Computed values

| Compound | Symmetry | System | Theory | Result |
|---|---|---|---|---|
| Rh4Sb3Sn | Pm | - | r2SCAN+rVV10 | degree of elongation of the equilibrium particle shape 1.02; ECS flatness 1.05; area fraction of the dominant facet family in the Wulff shape 30 %; area-averaged γ of the equilibrium crystal shape (ECS) 1.473 J m⁻²; nanoparticle formation energy (size 5 nm) -0.349 eV per atom; sphericity of the Wulff shape 0.94 |
| O20SnTi9 | C2/m | - | evGW0 | calculated energy gap 3.85 eV |
| MgSe3Zn2 | Cc | neutral V_Se center, Se-rich regime | r2SCAN+rVV10 | formation enthalpy 3.95 eV |
| AgIn7Se16Te4 | I-4 | - | r2SCAN+rVV10 | largest atomic magnetic moment 0.10 μ_B; μ_0M_s 0.03 T; absolute spin polarisation at the Fermi level 64 % |
| Mg2Rh3In | Cmmm | - | r²SCAN | volumetric mass density 8.52 g cm⁻³; signed distance to the hull of all other phases (positive above) 9 meV atom⁻¹; cohesive energy 4.24 eV per atom; density of states at the Fermi level 0.38 per eV per atom |
| Ga2Ge2O7 | C2/c | - | the Bethe-Salpeter equation (on r2SCAN's bands) | lowest singlet exciton binding energy from the Bethe–Salpeter equation 0.451 eV; first bright exciton energy above S_1 147 meV; energy of the first non-dark singlet exciton relative to the lowest singlet 147 meV; total oscillator strength of the first bright excitonic transition 0.65 per nm³; lowest bright exciton oscillator strength for optimally polarised light 2.0 per nm³ |
| N2ScTi | R-3m | - | r²SCAN | mean atomic volume 10.3 Å^3/atom |
| HgMgP4Si2 | I-4 | - | QSGW with the vertex | bandgap E_g (QSGW + vertex) 2.40 eV; vertex-corrected QSGW direct band gap 2.42 eV |